Calculated properties

Within DFT-LDA, neutral antisite Hf on the Ta sublattice (site 1 of 5) in HfTa₇C₈ (P2/m, No. 10) (32 atoms per supercell) is found to have a density of states N(E) averaged over approximately EF ± 0.4 eV of 0.297 states/eV per atom.